Sc3GaO6 (R3) | r²SCAN | computed minimum direct energy gap 5.032 eV
Pb$_{2}$SrBaO$_{6}$ (P4/mmm, #123) | MACE-MPA-0 (machine-learned potential) | Voigt–Reuss–Hill shear modulus 52.43 GPa | VRH-averaged elastic modulus E 135.0 GPa | elastic modulus C$_{11}$ 206.6 GPa | elastic modulus C$_{12}$ 55.86 GPa | elastic modulus C$_{13}$ 54.31 GPa | elastic modulus C$_{33}$ 209.1 GPa